Calculated properties

[binary-encounter-Bethe (BEB) theory on Hartree-Fock orbitals with an ωB97M-V threshold] gaseous TiCp2Cl, name: chlorobis(cyclopentadienyl)titanium (remark: not checked against measurements): electron-impact TICS at 8 eV = 0.0897 Å², electron-impact TICS at 10 eV = 0.674 Å², electron-impact TICS at 12 eV = 2.24 Å²
[binary-encounter-Bethe (BEB) theory on G0W0 levels//ωB97X-D3(BJ)] gaseous CuCp(OH2), name: aqua(cyclopentadienyl)copper (remark: not checked against measurements): electron-impact TICS at 8 eV = 0.298 Å², electron-impact TICS at 10 eV = 1.04 Å², electron-impact TICS at 12 eV = 1.93 Å², electron-impact TICS at 15 eV = 3.97 Å², electron-impact TICS at 20 eV = 7.57 Å², electron-impact TICS at 30 eV = 13.1 Å²
[binary-encounter-Bethe (BEB) theory on Hartree-Fock orbitals with an ωB97M-V threshold] gaseous Hf(NEt2), name: (diethylamido)hafnium (remark: not checked against measurements): electron-impact TICS at 8 eV = 1.73 Å², electron-impact TICS at 10 eV = 3.38 Å², electron-impact TICS at 12 eV = 4.85 Å², electron-impact TICS at 15 eV = 6.94 Å²
[binary-encounter-Bethe (BEB) theory on G0W0 levels//ωB97X-D3(BJ)] gaseous Hnacnac, name: N,N'-dimethyl-2,4-pentanediimine (enamine) (remark: not checked against measurements): electron-impact TICS at 8 eV = 0.197 Å², electron-impact TICS at 10 eV = 0.860 Å², electron-impact TICS at 12 eV = 1.86 Å², electron-impact TICS at 15 eV = 4.06 Å², electron-impact TICS at 20 eV = 9.38 Å², electron-impact TICS at 30 eV = 17.1 Å²
[binary-encounter-Bethe (BEB) theory on G0W0 levels//ωB97X-D3(BJ)] gaseous Nb(OH)3, name: trihydroxoniobium (remark: not checked against measurements; a ground state's spin is unsure): electron-impact TICS at 8 eV = 0.778 Å², electron-impact TICS at 10 eV = 1.51 Å², electron-impact TICS at 12 eV = 2.09 Å², electron-impact TICS at 15 eV = 3.59 Å², electron-impact TICS at 20 eV = 5.96 Å², electron-impact TICS at 30 eV = 9.12 Å²
[binary-encounter-Bethe (BEB) theory on G0W0 levels//ωB97X-D3(BJ)] gaseous PdCp, name: (cyclopentadienyl)palladium (remark: not checked against measurements; a structure keeps a stray imaginary mode): electron-impact TICS at 8 eV = 0.318 Å², electron-impact TICS at 10 eV = 1.29 Å², electron-impact TICS at 12 eV = 2.75 Å², electron-impact TICS at 15 eV = 5.30 Å², electron-impact TICS at 20 eV = 9.42 Å², electron-impact TICS at 30 eV = 15.1 Å²
[binary-encounter-Bethe (BEB) theory on G0W0 levels//ωB97X-D3(BJ)] gaseous Re(OMe), name: methoxorhenium (remark: not checked against measurements): electron-impact TICS at 8 eV = 0.269 Å², electron-impact TICS at 10 eV = 1.02 Å², electron-impact TICS at 12 eV = 2.10 Å², electron-impact TICS at 15 eV = 3.78 Å², electron-impact TICS at 20 eV = 6.31 Å², electron-impact TICS at 30 eV = 9.44 Å²
[binary-encounter-Bethe (BEB) theory on G0W0 levels//ωB97X-D3(BJ)] gaseous GaMe2(NMe3), name: dimethyl(trimethylamine)gallium (remark: not checked against measurements): electron-impact TICS at 8 eV = 0.571 Å², electron-impact TICS at 10 eV = 1.20 Å², electron-impact TICS at 12 eV = 2.09 Å², electron-impact TICS at 15 eV = 4.18 Å², electron-impact TICS at 20 eV = 8.92 Å², electron-impact TICS at 30 eV = 15.6 Å²
[binary-encounter-Bethe (BEB) theory on G0W0 levels//ωB97X-D3(BJ)] gaseous Ru(C4H6)(CO), name: (butadiene)(carbonyl)ruthenium (remark: not checked against measurements): electron-impact TICS at 8 eV = 0.0599 Å², electron-impact TICS at 10 eV = 1.05 Å², electron-impact TICS at 12 eV = 2.44 Å², electron-impact TICS at 15 eV = 4.80 Å², electron-impact TICS at 20 eV = 9.23 Å², electron-impact TICS at 30 eV = 15.4 Å²
[binary-encounter-Bethe (BEB) theory on G0W0 levels//ωB97X-D3(BJ)] gaseous LaH(iPr)2, name: hydridodiisopropyllanthanum (remark: not checked against measurements): electron-impact TICS at 8 eV = 0.321 Å², electron-impact TICS at 10 eV = 2.10 Å², electron-impact TICS at 12 eV = 3.71 Å², electron-impact TICS at 15 eV = 6.82 Å², electron-impact TICS at 20 eV = 12.6 Å², electron-impact TICS at 30 eV = 20.2 Å²
[binary-encounter-Bethe (BEB) theory on Hartree-Fock orbitals with an ωB97M-V threshold] gaseous Ni(CO)(PF3), name: carbonyl(trifluorophosphine)nickel (remark: not checked against measurements; its ionization threshold is unsure): electron-impact TICS at 8 eV = 0.00557 Å²
[binary-encounter-Bethe (BEB) theory on G0W0 levels//ωB97X-D3(BJ)] gaseous Mo(NH2)2, name: diamidomolybdenum (remark: not checked against measurements): electron-impact TICS at 8 eV = 0.0946 Å², electron-impact TICS at 10 eV = 0.856 Å², electron-impact TICS at 12 eV = 2.06 Å², electron-impact TICS at 15 eV = 3.86 Å², electron-impact TICS at 20 eV = 6.56 Å², electron-impact TICS at 30 eV = 9.86 Å²
[binary-encounter-Bethe (BEB) theory on G0W0 levels//ωB97X-D3(BJ)] gaseous MoH, name: molybdenum monohydride (remark: not checked against measurements): electron-impact TICS at 8 eV = 0.0571 Å², electron-impact TICS at 10 eV = 0.815 Å², electron-impact TICS at 12 eV = 1.95 Å², electron-impact TICS at 15 eV = 3.43 Å², electron-impact TICS at 20 eV = 5.14 Å², electron-impact TICS at 30 eV = 6.83 Å²
[binary-encounter-Bethe (BEB) theory on G0W0 levels//ωB97X-D3(BJ)] gaseous RuMe4, name: tetramethylruthenium (remark: not checked against measurements): electron-impact TICS at 8 eV = 0.0393 Å², electron-impact TICS at 10 eV = 0.622 Å², electron-impact TICS at 12 eV = 1.82 Å², electron-impact TICS at 15 eV = 4.32 Å², electron-impact TICS at 20 eV = 9.21 Å², electron-impact TICS at 30 eV = 15.6 Å²
[binary-encounter-Bethe (BEB) theory on G0W0 levels//ωB97X-D3(BJ)] gaseous CuCp(SMe2), name: (cyclopentadienyl)(dimethyl sulfide)copper (remark: not checked against measurements): electron-impact TICS at 8 eV = 0.307 Å², electron-impact TICS at 10 eV = 1.13 Å², electron-impact TICS at 12 eV = 2.17 Å², electron-impact TICS at 15 eV = 4.66 Å², electron-impact TICS at 20 eV = 9.77 Å², electron-impact TICS at 30 eV = 17.6 Å²
[binary-encounter-Bethe (BEB) theory on G0W0 levels//ωB97X-D3(BJ)] gaseous LuMe2, name: dimethyllutetium (remark: not checked against measurements): electron-impact TICS at 8 eV = 0.394 Å², electron-impact TICS at 10 eV = 0.987 Å², electron-impact TICS at 12 eV = 1.86 Å², electron-impact TICS at 15 eV = 3.47 Å², electron-impact TICS at 20 eV = 6.17 Å², electron-impact TICS at 30 eV = 9.61 Å²